DFT results

Ag$_3$SiTe$_4$(1 0 0) slab in I$\bar{4}$2m, 12.3 Å thick layer by HSE06 => calculated energy band gap 0.55 eV